[r²SCAN+rVV10] CaTiO3-based perovskite alloy with 4 Bi on the Ca sublattice and 4 Sc on the Ti sublattice per 8 formula units, one quasi-random supercell, relaxed to zero stress, SG Cc (remark: not checked against measurements): average Sc bond length = 2.084 Å, min. Sc bond length = 2.018 Å, effective coordination number (ECoN) of Sc = 5.8, largest Sc displacement magnitude u_max from ideal positions = 0.24 Å, largest O displacement magnitude u_max from ideal positions = 0.70 Å